interstitial O in amorphous In-Ga-Zn oxide (In:Ga:Zn = 3:1:1) (at a site where it rests at charge 0 as a peroxide ion, with O bonded to Zn at 1.97 Å, Ga at 2.04 Å, and O bonded to In at 2.09 Å, In at 2.19 Å) was studied in HSE06 (relaxed in HSE06) (remark: a learned potential made the glass; not checked against measurements, and a related check on crystals missed; the RPA puts such levels lower in energy; one site in one model), where its charge-state transition level (0/-2) under the CBM equals 0.40 eV.